First-principles data

With r²SCAN, we obtain for tetragonal V2H [P4_2] a density of 5.87 g/cm^3, an E_coh of 4.02 eV per atom and a D(EF) of 0.83 per eV per atom.
With GGA-PBE, we obtain for orthorhombic Ta7GeTe2 [Pmma] a density of 12.85 g/cm^3, an energy above the lowest-energy combination of other phases of 164 meV/atom, an E_coh of 6.63 eV per atom and a D(EF) of 0.68 per eV per atom.
Calculations on hexagonal Na6MnTe4 [P6_3mc] with r²SCAN yield a density of 3.47 g/cm^3, an energy above the lowest-energy combination of other phases of 7 meV/atom and an E_coh of 2.75 eV per atom.
Calculations on half-Heusler HfPdSn [F-43m] with r²SCAN yield a density of 10.63 g/cm^3, an energy above the lowest-energy combination of other phases of -173 meV/atom and an E_coh of 5.36 eV per atom.
With r²SCAN+U, we obtain for monoclinic La4Co4O11 [Pm] a density of 6.69 g/cm^3 and an energy above the lowest-energy combination of other phases of 49 meV/atom.
Calculations on LiLuSi2N4 [Pc] with r²SCAN yield a density of 5.51 g/cm^3, an energy above the lowest-energy combination of other phases of 55 meV/atom and an E_coh of 5.75 eV per atom.
Calculations on Al3AsO6 [R-3] with r²SCAN+rVV10 yield a density of 4.02 g/cm^3, an energy above the lowest-energy combination of other phases of 9 meV/atom and an E_coh of 5.98 eV per atom.
Experiment gives HgBrCl (phase not stated) a density of 5.72 g/cm³. With r²SCAN+rVV10, we obtain for monoclinic HgBrCl [P2_1/c] a density of 5.94 g/cm^3 and an E_coh of 1.86 eV per atom.
Experiment gives Mg2Si (Fm-3m) a density of 1.94 g/cm³ (fluorite, 293 K). Calculations on cubic Mg2Si [Fm-3m] with GGA-PBE yield a density of 1.98 g/cm^3, an energy above the lowest-energy combination of other phases of -49 meV/atom and an E_coh of 2.68 eV per atom.
In the lab, Mg2NF (I41/amd) shows a density of 3.07 g/cm³ (tetragonal, X-ray density, powder X-ray diffraction). Calculations on L-Mg2NF with GGA-PBE yield a density of 2.99 g/cm^3, an energy above the lowest-energy combination of other phases of 6 meV/atom and an E_coh of 4.14 eV per atom.
With r²SCAN, we obtain for tetragonal Mg3Ag8Ga5 [I4/mmm] (without spin polarization) a density of 7.82 g/cm^3, an E_coh of 2.69 eV per atom and a D(EF) of 0.23 per eV per atom.
Calculations on monoclinic Ba2LaPaO6 [P2_1/c] with r²SCAN yield a density of 6.89 g/cm^3, an energy above the lowest-energy combination of other phases of -36 meV/atom and an E_coh of 6.72 eV per atom.
Calculations on LiAgIn2S4 [Pc] with r²SCAN+rVV10 yield a density of 4.20 g/cm^3, an energy above the lowest-energy combination of other phases of 0 meV/atom and an E_coh of 3.64 eV per atom.
With GGA-PBE, we obtain for monoclinic Pb3IF5 [P2_1/m] a density of 7.22 g/cm^3, an energy above the lowest-energy combination of other phases of 27 meV/atom and an E_coh of 3.83 eV per atom.
Calculations on BiZn2VO6 [P-1] with r²SCAN yield a density of 6.22 g/cm^3, an energy above the lowest-energy combination of other phases of 3 meV/atom and an E_coh of 4.62 eV per atom.
With r²SCAN, we obtain for KZnNiF7 [Imma] a density of 3.57 g/cm^3, an energy above the lowest-energy combination of other phases of 28 meV/atom and an E_coh of 3.62 eV per atom.